Simulation summary

At the RPBE level, an O dangling bond (backed by one Si) near the interface of SiO2 on Si(001) (3.8 Å into the amorphous SiO2 from interface 1, total charge 0, reaction: O-H → bare O + H on a nearby anion) (remark: one path at one site in one model; a route with other bond changes is lower; not checked against measurements) shows a forward reaction barrier of 2.44 eV and an activation energy of the reverse reaction of 0.34 eV.
At the r2SCAN level, an As• defect bonded to one each of Al, Ga and In near the Al₂O₃/In₀.₅Ga₀.₅As(001) (As-terminated) interface (1.0 Å into the In0.5Ga0.5As from interface 2, the lower As-terminated (001) face of In0.5Ga0.5As against Al2O3, total charge 0, reaction: As-H + H2O → As-OH + H2) (remark: one path at one site in one model; an end point may not be fully relaxed; more than one step, with one saddle converged; the path dips below its start; not checked against measurements) shows a forward reaction barrier of 1.12 eV.
At the HSE06 level, regular Ga-O bond near the a-Al₂O₃/a-InGa₃Zn₂O₈ interface (1.3 Å into the amorphous Al2O3 from interface 1, total charge 0, reaction: among the atoms of Ga-O + H2, a step that breaks H-H and forms O-H and Al-H) (remark: one path at one site in one model; a more direct path may be much lower; a higher saddle may be missing; not checked against measurements) shows a forward reaction barrier of 1.41 eV and an activation energy of the reverse reaction of 0.51 eV.
According to LC-ωPBE, a Si_3≡C• defect near the interface of SiO₂ on the polar faces of 4H-SiC (0.8 Å into the 4H-SiC from interface 2, the C face, (000-1), of 4H-SiC against SiO2, total charge 0, reaction: C• + H2O → C-OH + H) (remark: one path at one site in one model; not checked against measurements) has a forward reaction barrier of 2.65 eV, an activation energy of the reverse reaction of 1.11 eV and an energy of the final state relative to the initial state of 1.53 eV.